Computed values

amorphous AsTe (atomic ratio As:Te = 24:76) was studied in r²SCAN+rVV10 (remark: a learned potential made the glass), where its modulus of elasticity equals 17.806 GPa, its mean coordination number (MCN) equals 2.397, its average bond distance equals 2.736 angstrom and its formation energy relative to the pure elements equals 0.122 eV/atom. amorphous SiC:H (80 at.% Si, 5 at.% C and 15 at.% H, mass density 2.215 g cm⁻³) was studied in r²SCAN+rVV10 (remark: a learned potential made the glass), where its modulus of elasticity equals 99.744 GPa, its mean coordination number (MCN) equals 3.984, its average bond distance equals 2.312 angstrom, its formation energy relative to the pure elements equals 0.234 eV/atom and its pressure equals 1.334 GPa. amorphous SiB:H (28 at.% Si, 44 at.% B and 28 at.% H, mass density 1.985 g cm⁻³) was studied in r²SCAN+rVV10 (remark: a learned potential made the glass), where its modulus of elasticity equals 102.120 GPa, its mean coordination number (MCN) equals 5.233, its average bond distance equals 1.945 angstrom, its formation energy relative to the pure elements equals 0.114 eV/atom and its pressure equals 2.186 GPa. amorphous SiN0.429 (mass density 2.450 g cm⁻³) was studied in r²SCAN+rVV10 (remark: a learned potential made the glass), where its modulus of elasticity equals 146.143 GPa, its mean coordination number (MCN) equals 3.647, its average bond distance equals 2.073 angstrom, its formation energy relative to the pure elements equals -0.365 eV/atom and its pressure equals -3.460 GPa. Within r²SCAN+rVV10, amorphous C:H (91 at.% C and 9 at.% H, mass density 2.771 g cm⁻³) (remark: a learned potential made the glass) is found to have a modulus of elasticity of 497.100 GPa, a mean coordination number (MCN) of 3.454, an average bond distance of 1.492 angstrom, a formation energy relative to the pure elements of 0.523 eV/atom and a pressure of 10.651 GPa. amorphous SiCN:H (48 at.% Si, 18 at.% C, 6 at.% N and 28 at.% H, mass density 1.951 g cm⁻³) was studied in r²SCAN+rVV10 (remark: a learned potential made the glass), where its modulus of elasticity equals 76.951 GPa, its average bond distance equals 2.085 angstrom, its formation energy relative to the pure elements equals 0.051 eV/atom and its pressure equals -2.319 GPa. Within r²SCAN+rVV10, amorphous B66H21C8N5 at 2.464 g/cm³ (remark: a learned potential made the glass) is found to have a modulus of elasticity of 367.969 GPa, a mean coordination number (MCN) of 5.539, an average bond distance of 1.716 angstrom, a formation energy relative to the pure elements of 0.178 eV/atom and a pressure of 19.736 GPa. Within r²SCAN+rVV10, amorphous Si64N36 at 2.818 g/cm³ (remark: a learned potential made the glass) is found to have a modulus of elasticity of 187.066 GPa, a mean coordination number (MCN) of 3.677, an average bond distance of 1.991 angstrom, a formation energy relative to the pure elements of -0.525 eV/atom and a pressure of 2.195 GPa.